Simulation summary

Compound & Case & Functional & Result \\
\hline
an isolated pair of neutral Ca and Ga atoms & lowest electronic state found & scalar-relativistic r2SCAN & energy of the next electron configuration found above the lowest (1.6 Å apart) 0.09 eV; energy of the next electron configuration found above the lowest (1.8 Å apart) 0.31 eV; energy of the next electron configuration found above the lowest (2 Å apart) 0.75 eV; energy of the next electron configuration found above the lowest (2.4 Å apart) 0.55 eV; energy of the next electron configuration found above the lowest (2.6 Å apart) 0.18 eV \\
two-atom system of uncharged Si and Mo in free space & minimum-energy electronic state among those found & scalar-relativistic r2SCAN & energy of the next electron configuration found above the lowest (1.8 Å apart) 0.12 eV; energy of the next electron configuration found above the lowest (2 Å apart) 0.18 eV; energy of the next electron configuration found above the lowest (2.2 Å apart) 0.09 eV \\
two-atom system of uncharged Mn and Re in free space & minimum-energy electronic state among those found & scalar-relativistic r2SCAN & energy of the next electron configuration found above the lowest (0.3 Å apart) 0.05 eV; energy of the next electron configuration found above the lowest (0.4 Å apart) 0.23 eV; energy of the next electron configuration found above the lowest (0.45 Å apart) 0.02 eV; energy of the next electron configuration found above the lowest (0.5 Å apart) 0.29 eV; energy of the next electron configuration found above the lowest (0.6 Å apart) 0.24 eV; energy of the next electron configuration found above the lowest (0.7 Å apart) 0.49 eV \\
two-atom system of uncharged C and Xe in free space & minimum-energy electronic state among those found & scalar-relativistic r2SCAN & energy of the next electron configuration found above the lowest (0.5 Å apart) 0.85 eV; energy of the next electron configuration found above the lowest (0.6 Å apart) 0.27 eV; energy of the next electron configuration found above the lowest (0.8 Å apart) 0.27 eV; energy of the next electron configuration found above the lowest (0.9 Å apart) 0.35 eV; energy of the next electron configuration found above the lowest (1 Å apart) 0.79 eV \\
two-atom system of uncharged S and K in free space & minimum-energy electronic state among those found & scalar-relativistic r2SCAN & energy of the next electron configuration found above the lowest (1.2 Å apart) 0.99 eV; energy of the next electron configuration found above the lowest (2.2 Å apart) 0.61 eV \\
two-atom system of uncharged H and Ti in free space & minimum-energy electronic state among those found & scalar-relativistic r2SCAN & energy of the next electron configuration found above the lowest (0.3 Å apart) 0.49 eV; energy of the next electron configuration found above the lowest (0.35 Å apart) 0.59 eV; energy of the next electron configuration found above the lowest (0.4 Å apart) 0.56 eV; energy of the next electron configuration found above the lowest (0.45 Å apart) 0.49 eV; energy of the next electron configuration found above the lowest (0.5 Å apart) 0.39 eV; energy of the next electron configuration found above the lowest (0.6 Å apart) 0.12 eV \\
two-atom system of uncharged K and V in free space & minimum-energy electronic state among those found & scalar-relativistic r2SCAN & energy of the next electron configuration found above the lowest (1.6 Å apart) 0.56 eV; energy of the next electron configuration found above the lowest (1.8 Å apart) 0.15 eV; energy of the next electron configuration found above the lowest (2 Å apart) 0.11 eV; energy of the next electron configuration found above the lowest (2.2 Å apart) 0.06 eV; energy of the next electron configuration found above the lowest (2.4 Å apart) 0.14 eV; energy of the next electron configuration found above the lowest (2.6 Å apart) 0.25 eV \\
two-atom system of uncharged Fe and Hf in free space & minimum-energy electronic state among those found & scalar-relativistic r2SCAN & energy of the next electron configuration found above the lowest (0.7 Å apart) 0.40 eV; energy of the next electron configuration found above the lowest (0.8 Å apart) 0.42 eV; energy of the next electron configuration found above the lowest (0.9 Å apart) 0.67 eV; energy of the next electron configuration found above the lowest (1 Å apart) 0.77 eV; energy of the next electron configuration found above the lowest (1.1 Å apart) 0.76 eV; energy of the next electron configuration found above the lowest (1.2 Å apart) 0.74 eV \\
an isolated pair of neutral Br and La atoms & lowest electronic state found & scalar-relativistic r2SCAN & energy of the next electron configuration found above the lowest (2 Å apart) 0.07 eV; energy of the next electron configuration found above the lowest (2.2 Å apart) 0.20 eV; energy of the next electron configuration found above the lowest (2.4 Å apart) 0.37 eV \\
two-atom system of uncharged Sb and Re in free space & minimum-energy electronic state among those found & scalar-relativistic r2SCAN & energy of the next electron configuration found above the lowest (2.2 Å apart) 0.12 eV; energy of the next electron configuration found above the lowest (2.4 Å apart) 0.06 eV \\
an isolated pair of neutral He and Lu atoms & lowest electronic state found & scalar-relativistic r2SCAN & energy of the next electron configuration found above the lowest (0.35 Å apart) 0.61 eV; energy of the next electron configuration found above the lowest (0.4 Å apart) 0.50 eV; energy of the next electron configuration found above the lowest (0.45 Å apart) 0.27 eV; energy of the next electron configuration found above the lowest (0.5 Å apart) 0.05 eV; energy of the next electron configuration found above the lowest (0.6 Å apart) 0.75 eV; energy of the next electron configuration found above the lowest (0.7 Å apart) 0.98 eV \\
two-atom system of uncharged Ca and Ba in free space & minimum-energy electronic state among those found & scalar-relativistic r2SCAN & energy of the next electron configuration found above the lowest (1.4 Å apart) 0.02 eV; energy of the next electron configuration found above the lowest (1.5 Å apart) 0.03 eV; energy of the next electron configuration found above the lowest (1.8 Å apart) 0.29 eV; energy of the next electron configuration found above the lowest (2 Å apart) 0.62 eV; energy of the next electron configuration found above the lowest (2.2 Å apart) 0.78 eV; energy of the next electron configuration found above the lowest (2.4 Å apart) 0.58 eV \\
two-atom system of uncharged Ne and Mn in free space & minimum-energy electronic state among those found & scalar-relativistic r2SCAN & energy of the next electron configuration found above the lowest (0.6 Å apart) 0.76 eV; energy of the next electron configuration found above the lowest (0.7 Å apart) 0.68 eV; energy of the next electron configuration found above the lowest (0.8 Å apart) 0.35 eV; energy of the next electron configuration found above the lowest (0.9 Å apart) 0.09 eV; energy of the next electron configuration found above the lowest (1 Å apart) 0.94 eV; energy of the next electron configuration found above the lowest (1.2 Å apart) 0.94 eV \\
two-atom system of uncharged Al and Kr in free space & minimum-energy electronic state among those found & scalar-relativistic r2SCAN & energy of the next electron configuration found above the lowest (0.25 Å apart) 0.24 eV; energy of the next electron configuration found above the lowest (0.3 Å apart) 0.59 eV; energy of the next electron configuration found above the lowest (0.35 Å apart) 0.37 eV; energy of the next electron configuration found above the lowest (0.4 Å apart) 0.84 eV; energy of the next electron configuration found above the lowest (0.45 Å apart) 0.34 eV; energy of the next electron configuration found above the lowest (0.5 Å apart) 0.21 eV \\
two-atom system of uncharged Zr and Pd in free space & minimum-energy electronic state among those found & scalar-relativistic r2SCAN & energy of the next electron configuration found above the lowest (0.35 Å apart) 0.17 eV; energy of the next electron configuration found above the lowest (0.45 Å apart) 0.40 eV; energy of the next electron configuration found above the lowest (0.5 Å apart) 0.14 eV; energy of the next electron configuration found above the lowest (0.6 Å apart) 0.41 eV; energy of the next electron configuration found above the lowest (0.7 Å apart) 0.26 eV; energy of the next electron configuration found above the lowest (0.8 Å apart) 0.91 eV \\
Be + Be system (two neutral atoms in free space) & minimum-energy electronic state among those found & scalar-relativistic r2SCAN & energy of the next electron configuration found above the lowest (1.4 Å apart) 0.01 eV; energy of the next electron configuration found above the lowest (1.5 Å apart) 0.35 eV; energy of the next electron configuration found above the lowest (1.6 Å apart) 0.67 eV; energy of the next electron configuration found above the lowest (1.8 Å apart) 0.12 eV; energy of the next electron configuration found above the lowest (2 Å apart) 0.24 eV; energy of the next electron configuration found above the lowest (2.2 Å apart) 0.50 eV \\